r2SCAN+U gives Cs3NiO6 (space group P-1, #2) a largest atomic moment of 0.78 μB, a magnetisation of 0.05 T and a lead of parallel spins over the best other order of -4 meV per magnetic atom.